Compound; Space group; System; Functional; Remark; Result
amorphous mixed oxide of indium, gallium and zinc in the atomic proportions 3:1:2; -; "O atom (neighbours Ga at 1.89 Å (which has 4 O), Zn at 2.00 Å (3 O), In at 2.20 Å (6 O), In at 2.41 Å (6 O); 2.61 Å from the defect) at an O vacancy holding one H (charge +1; as H on metal; the missing O was bonded to 3 In and 1 Zn; nearest metals Zn at 1.7 Å, In at 2.2 Å, In at 2.5 Å, In at 2.6 Å and In at 3.4 Å)"; LAK ΔSCF on r2SCAN geometries; "not checked against measurements; a learned potential made the glass; includes a lasting rearrangement of the glass; without the cell's charged background, about 0.2 eV higher per unit of positive charge"; O 1s core-level shift (CLS) from the mean O binding energy in the pristine film 0.38 eV
bare Ge(100), with buckled dimers (p(2×2)); -; "surface Ge atom (bonded to 3 Ge, and to Al of the adsorbate; 0.2 Å below the adsorbate-free surface's top heavy atom; one of 2 alike) beside reacted AlMe2Cl (split into CH3AlCl (on Ge) and CH3 (on Ge)), coverage 0.78 per nm²"; r2SCAN on r2SCAN+rVV10 geometries; other products may be lower; "Bader charge on Ge in the ground state -0.42 e; Bader charge of Ge with the core hole (hole charge included) -0.65 e; difference between the highest and lowest initial-state Ge 3d5/2 shifts of like atoms 0.19 eV"
diamond cubic Si; Fd-3m; Al on Si's site next to interstitial Ni, charge 0, spin 1/2, about Cs symmetry, nucleus: Al with 1 Ni at 2.36 Å and 4 Si at 2.39 to 2.56 Å, part of the defect, 2.36 Å from the atom with the most spin; PBEsol on HSE06 geometries; -; "²⁷Al nuclear quadrupole coupling constant (NQCC) 11.8 MHz; integrated spin magnetization in the atom's Voronoi volume 0.079 electrons"
Mo(CH2CHCH2)(CO)2_ads on molybdenum (111); -; -; RPBE//rev-vdW-DF2; the same calculation in rev-vdW-DF2 missed its lab check; formation energy w.r.t. Mo(s) + CH4(g) + H2O(g) + H2(g) 5.35 eV
β-gallium oxide; -; Ga vacancy (V_Ga), charge -2, spin 1/2, on the Ga site with 4 O at a mean 1.84 Å, about Cs symmetry, nucleus: Ga with 4 O at 1.83 to 1.87 Å, 4.29 Å from the atom with the most spin; PBEsol on HSE06 geometries; "the state is in doubt; the isotropic part lacks core polarization"; "⁶⁹Ga isotropic hyperfine coupling -7.41 MHz; b(⁶⁹Ga) (axial hf term, A∥ = a + 2b) 0.45 MHz"
a free-standing (112) film of 5 cation layers cut from tetragonal (P42/nmc) Hf0.5Zr0.5O2; -; indexed on a 3.6 × 3.6 × 5.2 Å cell, Hf and Zr in alternate planes, bare; r2SCAN+rVV10; "not checked against measurements; the film left that phase as it relaxed, and what it became depends on the search"; "excess stress per surface in the direction of the 5.06 Å cell edge (positive values tensile) -2.52 N/m; excess stress per surface transverse to the 5.06 Å cell edge (positive values tensile) 7.47 N/m; absolute excess shear stress per surface along the 5.06 Å lattice vector 0.03 N/m"
pristine Ru(0001); -; reaction thiophene → C4H3S* + H* (by C-H scission), lateral cell area: 1.01 nm²; r2SCAN+rVV10; -; "Bader charge of the reacting Ru atom at the transition state 0.09 e; Bader charge of the reacting C atom at the transition state -0.22 e; Bader charge of the reacting H atom at the transition state -0.04 e"
gas-phase ion-pair formation e⁻ + SiCl4(NHMe2) → SiCl3(NHMe2)⁺ + Cl⁻ + e⁻; -; -; ωB97M-V//ωB97X-D3(BJ); not checked against measurements; thermochemical threshold at 0 K 5.59 eV